Computed values

With r2SCAN+rVV10, we obtain for MnRh2S4 (Fd-3m) a ΔEf of -0.8 eV atom⁻¹.